Computed values

We ran r2SCAN shifted to the HSE06 gap on monoclinic Ba$_2$MgGa$_2$P$_4$ in C2/m and found that its refractive index at 589 nm (along b) is 3.37, its refractive index at 589 nm (at 9° from c) is 3.58 and its refractive index at 589 nm (nearly perpendicular to the bc plane) is 3.74.

We ran r2SCAN shifted to the HSE06 gap on triclinic La$_2$Ti$_3$O$_9$ in P-1 and found that its refractive index at 589 nm (at 18° from b) is 2.10, its refractive index at 589 nm (at 44° from c) is 2.17 and its refractive index at 589 nm (at 28° from a) is 2.20.

We ran r2SCAN+rVV10 shifted to the HSE06 gap on monoclinic Ag$_2$Al$_2$TeSe$_3$ in C2 and found that its refractive index at 589 nm (at 6° from a) is 2.70, its refractive index at 589 nm (along b) is 2.73 and its refractive index at 589 nm (nearly perpendicular to the ab plane) is 2.76.

When monoclinic K$_2$AcNpSe$_4$ in P2/m is calculated with r2SCAN+rVV10 shifted to the HSE06 gap, the refractive index at 589 nm (perpendicular to the ab plane) is 2.20, the refractive index at 589 nm (along a) is 2.49 and the refractive index at 589 nm (along b) is 2.96.

We ran r2SCAN+U shifted to the HSE06 gap on tetragonal yttrium chromate(V) (YCrO$_4$) in I4$_1$22 and found that its refractive index at 589 nm (across c) is 2.48 and its refractive index at 589 nm (along c) is 2.59.

We ran r2SCAN+U+rVV10 shifted to the HSE06 gap on tetragonal FePdBr$_4$ in I-4 and found that its refractive index at 589 nm (across c) is 2.65 and its refractive index at 589 nm (along c) is 2.03.

We ran r2SCAN shifted to the HSE06 gap with spin–orbit coupling on monoclinic Ba$_2$BiGa$_{11}$O$_{20}$ in Cm and found that its refractive index at 589 nm (along b) is 1.88, its refractive index at 589 nm (at 34° from a) is 1.88 and its refractive index at 589 nm (at 52° from c) is 1.90.

We ran r2SCAN shifted to the HSE06 gap on trigonal Rb3EuSb2O6 in P-3m1 and found that its refractive index at 589 nm (across c) is 1.97 and its refractive index at 589 nm (along c) is 1.83.

We ran r2SCAN shifted to the HSE06 gap on Ba3DyRu2O9 in P63/mmc and found that its refractive index at 589 nm (across c) is 2.02 and its refractive index at 589 nm (along c) is 2.78.

We ran r2SCAN+U+rVV10 shifted to the HSE06 gap on rhombohedral CdMnCl$_4$ in R-3m and found that its refractive index at 589 nm (across c) is 1.88 and its refractive index at 589 nm (along c) is 1.83.

We ran r2SCAN+U shifted to the HSE06 gap on orthorhombic Fr$_2$TiF$_5$ in Pmmm and found that its refractive index at 589 nm (along a) is 1.51, its refractive index at 589 nm (along b) is 1.52 and its refractive index at 589 nm (along c) is 1.52.

We ran r2SCAN shifted to the HSE06 gap on tetragonal AgBi$_2$O$_4$ in P4/ncc and found that its refractive index at 589 nm (across c) is 2.54 and its refractive index at 589 nm (along c) is 2.22.

We ran r2SCAN+rVV10 shifted to the HSE06 gap on tetragonal CeBiNSe$_2$ in P4/nmm and found that its refractive index at 589 nm (across c) is 3.71 and its refractive index at 589 nm (along c) is 4.05.

When monoclinic LiSc$_2$Br$_6$ in C2/c is calculated with r2SCAN+rVV10 shifted to the HSE06 gap, the refractive index at 589 nm (at 31° from a) is 1.67, the refractive index at 589 nm (at 42° from c) is 1.93 and the refractive index at 589 nm (along b) is 4.03.

When orthorhombic Pb$_2$ZrF$_8$ in Pnma is calculated with r2SCAN shifted to the HSE06 gap, the refractive index at 589 nm (along a) is 1.77, the refractive index at 589 nm (along b) is 1.79 and the refractive index at 589 nm (along c) is 1.79.

We ran r2SCAN shifted to the HSE06 gap on ε-Bi2O3 in Pccn and found that its refractive index at 589 nm (along a) is 2.26, its refractive index at 589 nm (along b) is 2.40 and its refractive index at 589 nm (along c) is 2.36. Experimentally, Bi2O3 (P21/c) has a refractive index of 2.45 (at 589 nm). Experimentally, Bi2O3 (monoclinic, P21/c) has a refractive index of 2.45 (at 589 nm, only one index listed).

When monoclinic Cs$_2$SbF$_8$ in C2/m is calculated with r2SCAN shifted to the HSE06 gap, the refractive index at 589 nm (along b) is 1.36, the refractive index at 589 nm (at 20° from a) is 1.37 and the refractive index at 589 nm (at 42° from c) is 1.49.

We ran r2SCAN+U shifted to the HSE06 gap on Cu2NiO4 in C2/m and found that its refractive index at 589 nm (nearly perpendicular to the bc plane) is 2.77, its refractive index at 589 nm (along b) is 3.78 and its refractive index at 589 nm (at 9° from c) is 4.01.

We ran r2SCAN+rVV10 shifted to the HSE06 gap on monoclinic Cs3CeBi2S6 in C2/m and found that its refractive index at 589 nm (perpendicular to the ab plane) is 2.27, its refractive index at 589 nm (along b) is 2.41 and its refractive index at 589 nm (along a) is 2.41.

When orthorhombic SrAs in Pbca is calculated with r2SCAN+rVV10 shifted to the HSE06 gap, the refractive index at 589 nm (along a) is 3.93, the refractive index at 589 nm (along b) is 3.04 and the refractive index at 589 nm (along c) is 4.12.

When monoclinic aluminum tribromide (AlBr$_3$) in P2$_1$/c is calculated with r2SCAN+rVV10 shifted to the HSE06 gap, the refractive index at 589 nm (at 20° from c) is 1.79, the refractive index at 589 nm (at 27° from a) is 1.83 and the refractive index at 589 nm (along b) is 1.83.

We ran r2SCAN shifted to the HSE06 gap on monoclinic PbPdIO$_6$ in C2 and found that its refractive index at 589 nm (nearly perpendicular to the ab plane) is 2.48, its refractive index at 589 nm (at 30° from b) is 2.70 and its refractive index at 589 nm (at 31° from a) is 2.94.

We ran r2SCAN+rVV10 shifted to the HSE06 gap on monoclinic KAuPSeS$_2$ in C2/m and found that its refractive index at 589 nm (at 23° from c) is 2.54, its refractive index at 589 nm (along b) is 2.63 and its refractive index at 589 nm (at 48° from a) is 2.64.

We ran r2SCAN+rVV10 shifted to the HSE06 gap on orthorhombic KEuBr$_3$ in Cmcm and found that its refractive index at 589 nm (along a) is 1.78, its refractive index at 589 nm (along b) is 1.73 and its refractive index at 589 nm (along c) is 1.74.